DFT results

Crystal & Symmetry & System & Method & Mean isomer shift against Ir metal [mm/s] \\
\hline
MgTi$_2$Ir$_5$B$_2$ & P4/mbm & Mössbauer signal from 193Ir nuclei & r2SCAN & 0.05 \\
Hf8NiIr3 & C222 & 193Ir Mössbauer spectrum & r2SCAN & 2.42 \\
NiRh$_2$Ir$_8$ & C2/m & Mössbauer signal from 193Ir nuclei & r2SCAN & 0.30 \\
Mg$_3$Ir$_4$Al$_7$ & C2/m & Mössbauer signal from 193Ir nuclei & r2SCAN & 0.81 \\
Co$_5$Ir$_3$ & Cmmm & Mössbauer signal from 193Ir nuclei & r2SCAN & 0.51 \\
V$_2$MnFeIr$_2$Al$_2$ & P$\bar{4}$m2 & Mössbauer signal from 193Ir nuclei & r2SCAN & 1.18 \\
MoIr$_2$Pt & Ama2 & Mössbauer signal from 193Ir nuclei & r2SCAN & 0.34 \\
Ti$_5$WIr$_4$ & P4/mmm & Mössbauer signal from 193Ir nuclei & r2SCAN & 1.34 \\
Ca$_2$RhIr$_3$As$_4$ & P$\bar{4}$m2 & Mössbauer signal from 193Ir nuclei & r2SCAN & -0.10 \\
Ge3Ir2Te3 & R-3 & 193Ir Mössbauer spectrum & r2SCAN & -0.23 \\
Ca$_2$NiIr$_3$Sb$_4$ & P$\bar{4}$m2 & Mössbauer signal from 193Ir nuclei & r2SCAN & -0.12 \\
YIr$_6$Ge$_4$ & P$\bar{6}$m2 & Mössbauer signal from 193Ir nuclei & r2SCAN & -1.02 \\
Y$_3$Ir$_4$Sn$_4$ & Immm & Mössbauer signal from 193Ir nuclei & r2SCAN & -0.44 \\
Y$_3$Ir$_3$Si & C2/m & Mössbauer signal from 193Ir nuclei & r2SCAN & 1.53 \\
Sc4ZrIr5 & P4/mmm & 193Ir Mössbauer spectrum & r2SCAN & 1.23 \\
LaIr$_3$Si$_2$ & Imma & Mössbauer signal from 193Ir nuclei & r2SCAN & -0.28 \\